According to DFT (r2SCAN), Sr2NBr (R-3m) has a valence-band separation E_v1 − E_v2 of 0.00 eV.

According to DFT (r2SCAN), LaCo4Ge2 (P42/mnm, #136) has a mean Bader effective charge Q_B of La of 1.39 e, a mean Bader effective charge Q_B of Co of -0.04 e and a mean Bader effective charge Q_B of Ge of -0.61 e.

According to r2SCAN+rVV10, La3TeS2 (P-3m1) has an electric field gradient (EFG) V_zz at tellurium nuclei of 3.63 ×10²¹ V/m², an asymmetry parameter of the electric field gradient at Te of 0.00, an electric field gradient (EFG) V_zz at sulfur nuclei of -0.29 ×10²¹ V/m², an asymmetry parameter of the electric field gradient at S of 0.00, a magnitude of C_Q(S) of 0.489 MHz and a highest nuclear quadrupole resonance frequency of sulfur of 0.244 MHz.

According to DFT (r2SCAN), La2RuB10 (Pbam, #55) has a compression modulus of 186 GPa.